Simulation summary

* Y2SnSi in Amm2: r²SCAN average interband ε₂ between 800 and 2500 nm 18
* rhombohedral ZrNiAl2 in R-3m: r²SCAN average interband ε₂ between 800 and 2500 nm 32